DFT results

N12 gives ZrAuGa [F4̄3m, #216] a volume of 20 Å³ per atom.

HISS gives a Mn-on-Si substitution in β-Si₃N₄ (1 in every 18 substituted) a theoretical widest DOS gap near the Fermi level E_F of 2.449 eV, a theoretical HOMO-LUMO gap of 2.449 eV, a net spin magnetisation per cell of 3 μ_B and a maximum spin magnetic moment on a single atom of 2.571 μ_B. Experiment gives undoped Si3N4 (amorphous) a band gap of 5.0 eV (298 K).

r2SCAN predicts that V₃MnRe₂Co₃Pt₃ [P1̄, #2] (remark: doubtful) has a net magnetization of 0.4 μ_B/atom.

r2SCAN+rVV10 gives a Re-on-Mn substitution in MnAg₃Se₄ [I4̄2m, #121] (1 in every 4 substituted) a D(E) averaged from about 0.4 eV below to about 0.4 eV above E_F of 0.452 states/eV per atom, a spin polarisation near the Fermi level of 45.53 %, a net spin magnetisation per cell of 8.133 μ_B and a maximum spin magnetic moment on a single atom of 3.748 μ_B.

r2SCAN+D3(BJ) gives an atomically thin sheet of CdI2-type VBr₂ (2L) (remark: not the ground state) an ionization potential (IP) of 5.2 eV.

PBEsol predicts that Ti₃Ir₂NiInAl₂ [Amm2, #38] (remark: without LO-TO splitting) has a highest phonon wavenumber at q = 0 (without LO–TO splitting) of 355 cm-1.

r2SCAN gives In₃AlP₂Sb₂ [Amm2, #38] a theoretical widest DOS gap near the Fermi level E_F of 0.394 eV and a theoretical HOMO-LUMO gap of 0.394 eV.

HSE06 predicts that the SrCrNiP₂(100) surface [I4̄m2, #119] (slab thickness = 7.6 Å) (remark: doubtful) has a D(E) averaged from about 0.2 eV below to about 0.2 eV above E_F of 0.402 states/eV per atom.